Computed values

According to r2SCAN-D4/SMD//B3LYP-D4, Ge-Si bond oxidation of the SiGe model cluster Ge(SiH3)2(OH)-SiH3 by aqueous peroxyacetic acid/HF (3 further explicit waters, etchant at 1 mol/L, its parts already together, one-step oxidation) (remark: this method missed its lab check) has a Gibbs energy of the reactant complex relative to the separated reactants (25 °C) of 13.0 kJ/mol, a Gibbs energy of the transition state relative to the separated reactants (Ge-O forms, Si-O forms, Ge-Si breaks, O-O breaks and H transfer, 25 °C) of 46.9 kJ/mol and a Gibbs energy of the product complex relative to the separated reactants (25 °C) of -419.6 kJ/mol.

According to LC-ωPBE-D3(BJ)/SMD//B3LYP-D4, the aqueous cleavage of the Si-O bond of SiF3-OSiH3 (a cluster model of SiO2) by HF (1 further explicit water, etchant at 1 mol/L, associative path) (remark: this method missed its lab check) has a Gibbs energy of the reactant complex relative to the separated reactants (25 °C) of 24.1 kJ/mol, a Gibbs energy of the first transition state relative to the separated reactants (Si-F forms and H transfer, 25 °C) of 35.9 kJ/mol, a Gibbs energy of the first intermediate relative to the separated reactants (adduct, 25 °C) of 30.4 kJ/mol, a Gibbs energy of the second transition state relative to the separated reactants (H transfer, 25 °C) of 63.7 kJ/mol and a Gibbs energy of the product complex relative to the separated reactants (25 °C) of 24.5 kJ/mol.